When an N atom (in C11H24N3Zr; bonded to 2 C and Zr; accepting an H bond from O; one of 2 alike) of reacted ZrCp(NMe2)3 (turned into C11H24N3Zr (with H from the slab, on O)) on OH- and H-passivated Si(100)-2×1 (one of each per dimer, OH lining one side of the row and H the other) (0.85 nm⁻² coverage) is calculated with r2SCAN on r2SCAN+rVV10 geometries (remark: other products may be lower), the Q_Bader of N (ground state) is -1.27 e, the Bader charge of N with the core hole (hole charge included) is -1.21 e, the Bader electrons gained by the adsorbate upon core-hole creation (overestimates the charge transfer) is 0.17 and the initial-state ΔBE(N 1s) range across like atoms (max − min) is 0.25 eV. When polar o-Hf0.5Zr0.5O2 with 6.25% of the cations replaced by Ga and 1.56% of the O sites left vacant as compensation ((111) film, +2% biaxial strain, one Hf15Zr15Ga2O63 SQS) is calculated with r2SCAN+rVV10, the density is 7.920 g/cm3 and the effective polar-mode frequency is 275 cm⁻¹. When a Cl atom (bonded to Ge of the surface) of reacted SiHCl3 (split into Cl2HSi (on Ge) and Cl (on Ge)) on bare Ge(100), with buckled dimers (p(2×2)) (coverage 0.78 per nm²) is calculated with r2SCAN ΔSCF on r2SCAN+rVV10 geometries (remark: not checked against measurements; other products may be lower), the Cl 2p3/2 BE shift (reference: Cl attached to Si in SiHCl3 vapor) is -3.47 eV, the initial-state contribution to the chlorine 2p3/2 chemical shift from chlorine bonded to silicon in SiHCl3 vapour is -1.02 eV and the screening contribution to the Cl 2p3/2 binding energy shift with respect to Cl bound to Si in gaseous SiHCl3 is -2.45 eV. When ZrRu3C [No. 221] (r2SCAN-optimized geometry) is calculated with HSE06, the Sharvin conductance per unit area through the (001) plane is 0.401 ×10¹⁵ S/m², the Sharvin conductance per unit area through the (110) plane is 0.373 ×10¹⁵ S/m² and the Sharvin conductance per unit area through the (111) plane is 0.381 ×10¹⁵ S/m². When PH3 on a GaN(0001) slab with NH2 on three out of four top Ga atoms and NH3 on the others (adsorbed as the whole molecule, 0.95 per square nanometre) is calculated with r2SCAN+rVV10 (remark: the slab has an unscreened polarization field), the adsorption-induced deformation energy of the surface is 0.00 eV, the adsorbate distortion energy is 0.00 eV, the adsorbate-slab interaction energy, excluding deformation energies is -0.23 eV, the Ec^nl contribution to E_ads is -0.12 eV, the adsorption ΔZPE is 0.04 eV and the highest normal-mode wavenumber of the adsorbate in the harmonic approximation is 2409 cm⁻¹. We ran r2SCAN + Landauer transport on boron at a coherent Σ3 (111)[1-10] twin boundary in face-centered cubic copper (at interstitial sites, 1.51 atoms nm⁻² of solute) (remark: this method missed its lab check on pure metals' clean boundaries; the solute hardly binds there; the solute's site lies off the boundary plane; may not be converged) and found that its solute-induced increase in specific grain boundary resistance is 0.098 fΩ m², its ASR (area-specific resistance) is 0.123 fΩ m², its mean electron reflection probability is 12.1 % and its Landauer conductance per unit cross-sectional area is 0.9816 ×10¹⁵ S/m². When the gas-phase reaction SnMe3I → SnMe2I + Me is calculated with a collision-limit estimate on PBE0-D3(BJ) (remark: not checked against measurements), the log10 of an upper bound on the high-pressure rate constant in s⁻¹ at 200 °C is -11.7, the log10 of an upper bound on the high-pressure rate constant in s⁻¹ at 300 °C is -6.4 and the log10 of an upper bound on the high-pressure rate constant in s⁻¹ at 400 °C is -2.7. We ran transition-state theory on ωB97M-V//r2SCAN+rVV10 on H2 adsorbed on AlN(0001), with NH2 on three in four of the top Al atoms and NH3 on the rest, carrying the product of N-H* + Mo(NtBu)2(NMe2)2 → N-Mo(NtBu)2(NMe2)* + HNMe2 (slab cell with a surface area of 1.00 nm²) (remark: not checked against measurements; the polar slab has an unscreened field; the precursor's own reaction is doubtful) and found that its Arrhenius activation energy of molecular desorption at 250 °C is 0.05 eV, its common logarithm of k_des in s⁻¹ for the molecularly adsorbed species leaving intact at 150 °C is 11.2, its common logarithm of k_des in s⁻¹ for the molecularly adsorbed species leaving intact at 250 °C is 11.3, its common logarithm of k_des in s⁻¹ for the molecularly adsorbed species leaving intact at 350 °C is 11.4 and its common logarithm of k_des in s⁻¹ for the molecularly adsorbed species leaving intact at 450 °C is 11.4.